- SrO₂ (strontium peroxide) (C2/c, no. 15): HSE06 enthalpy of formation -1.93 eV per atom [measured: SrO2 (I4/mmm): formation enthalpy -633.4 kJ/mol, or -2.188 eV/atom (298 K)]
- Cs₂AgTaTe₄ (Fddd, no. 70): r2SCAN V/N 42.4 A^3/atom
- La₃Co₄Si₂B₂Br (Amm2, no. 38): r2SCAN (remark: the magnetic order is undecided) magnetic moment 0.00 Bohr magnetons per atom
- PbHfO₃ (lead hafnate) (Pbam, no. 55): r2SCAN position of the hole polaron level relative to the valence band edge 1.11 eV, STH binding energy 0.22 eV
- Ti₄Ge₂C₃ (P3̄m1, no. 164): r2SCAN magnetic moment 0.00 Bohr magnetons per atom
- RhOs₃Te₈ (R3̄, no. 148): r2SCAN V/N 22.4 A^3/atom
- ordered PbMg₀.₅Zn₃.₅SnO₄ (Cm, no. 8): r2SCAN V/N 16.0 A^3/atom
- BaAcSiO₃N (Pnma, no. 62), (101) facet: r2SCAN VBM depth below vacuum 3.65 eV
- WNi8Sb (R-3m): r2SCAN V/N 11.8 A^3/atom
- Ba₂CdAs₂ (Pnma, no. 62): r2SCAN rigidity modulus 21 GPa, elastic modulus (E) 53 GPa
- HfSiO4 (P21/c): r2SCAN crystal density 7.30 g/cm^3, formation energy ΔE_cp relative to the most competing phases 194 meV atom⁻¹, atomisation energy per atom 6.99 eV per atom [measured: HfSiO4 (hafnon, zircon type, I41/amd): density 7 g/cm³]
- In₂BP₃O₁₂ (P6₃/m, no. 176), (0001) facet: r2SCAN VBM depth below vacuum 7.48 eV